DFT results

formula	space group	case	theory	remark	result
Sn₃InAg(001) surface	C2/m	5.8-Å-thick slab	GGA-PBEsol	doubtful	density of states within about 0.2 eV of the Fermi energy 0.420 states/eV per atom
Rh₂Cr(101̄0) surface	P6̄2m	12.2-Å-thick slab	GGA-PBEsol	-	density of states within about 0.2 eV of the Fermi energy 1.262 states/eV per atom; spin polarisation in the vicinity of the Fermi level 8.87 %; max. atomic spin moment ms 2.263 μ_B
PtCo₃Rh(112̄0) surface	R3m	3.9-Å-thick slab	GGA-PBEsol	-	density of states within about 0.2 eV of the Fermi energy 1.563 states/eV per atom; spin polarisation in the vicinity of the Fermi level -36.25 %; max. atomic spin moment ms 2.006 μ_B
ordered Zr₀.₅Ti₀.₅C	R3̄m	-	r2SCAN+rVV10	-	density of states within about 0.2 eV of the Fermi energy 0.135 states/eV per atom
Nb2CSe2	P-3m1	-	r²SCAN	-	density of states within about 0.2 eV of the Fermi energy 0.196 states/eV per atom
Pd₂Nb	-	slab model of the (110) surface, ~9 Å thick, outermost Nb replaced by Ta	GGA-PBEsol	-	density of states within about 0.2 eV of the Fermi energy 0.772 states/eV per atom
PtIrYSi₂(100) surface	P4/nmm	6.1-Å-thick slab	optB88-vdW	-	density of states within about 0.2 eV of the Fermi energy 0.820 states/eV per atom
Ga₃Co₂Mn(110) surface	P4/mmm	3.9-Å-thick slab	HSEsol	-	density of states within about 0.2 eV of the Fermi energy 0.251 states/eV per atom; spin polarisation in the vicinity of the Fermi level -19.59 %; max. atomic spin moment ms 4.159 μ_B
Zr₂C	-	slab model of the (001) surface, film thickness ~9 Å	vdW-DF3-opt1	-	density of states within about 0.2 eV of the Fermi energy 0.653 states/eV per atom
GaScMg(010) surface	Pnma	8.7-Å-thick slab	r²SCAN	-	density of states within about 0.2 eV of the Fermi energy 0.613 states/eV per atom
Ca3RhGa3Ge2	P-62m	-	BEEF-vdW	-	density of states within about 0.2 eV of the Fermi energy 0.576 states/eV per atom
AlCo₂Ir(110) surface	P4/mmm	7.4-Å-thick slab	HSE	doubtful	density of states within about 0.2 eV of the Fermi energy 0.265 states/eV per atom